DFT results

Compound	System	Theory	Remark	Result
SiCl* → Cl* + Si* on Si-terminated IrSi(011) (b < a < c setting)	-	harmonic transition-state theory on RPBE//rev-vdW-DF2	the saddle is mainly another motion than the bond's breaking	log10 of the forward rate constant in s⁻¹ (200 °C) 6.4; log10 of the forward rate constant in s⁻¹ (300 °C) 7.5; log10 of the forward rate constant in s⁻¹ (400 °C) 8.2; log10 of the backward rate constant in s⁻¹ (300 °C, per site at unit coverages) 6.3
gas-phase reaction Ru(C2H4)(CO)4 → Ru(C2H4)(CO)3 + CO	-	PBE0-D3(BJ)	-	Ru-C distance to the leaving ligand in the reactant 1.934 Å; total Wiberg-Mayer bond order to the leaving ligand 0.80; relaxed force constant of the bond that breaks 244 N/m; Bader charge on the leaving ligand in the reactant -0.11 e; electronic dissociation energy to unrelaxed fragments 209 kJ/mol
W(110) (clean surface)	reaction MoO2(acac)2 → C10H13MoO6* + H* (by C-H scission; MoO2(acac)2 = bis(acetylacetonato)dioxomolybdenum) at a full inhibitor layer of aniline (bound by aniline → C6H6N* + ½ H2; 2.0 per nm²), 1.48 nm² cell, gas at 10 Pa	transition-state theory on rev-vdW-DF2//r2SCAN+rVV10	not checked against measurements; assumes that the H is carried off; with estimated vibrations	log10 of the net rate per site in s⁻¹, ignoring competing reactions (150 °C) -9.1; log10 of the net rate per site in s⁻¹, ignoring competing reactions (250 °C) -4.9; log10 of the net rate per site in s⁻¹, ignoring competing reactions (350 °C) -2.0
amorphous oxide of In and Ga in the atomic ratio 1:5	O atom (bonded to 2 In and 2 Ga; 3.25 Å from the defect) at an O vacancy holding two H (charge 0; as two H on metals; the missing O was bonded to 1 In and 3 Ga; nearest metals Ga at 2.1 Å, Ga at 2.1 Å, In at 2.3 Å, Ga at 2.8 Å and In at 3.5 Å)	r²SCAN	not checked against measurements; a learned potential made the glass; with the core hole its sign may differ	initial-state O 1s binding-energy shift (relative to its element's mean in the defect-free film) -0.47 eV; initial-state O 1s binding-energy shift (relative to the same atom without the defect) -0.04 eV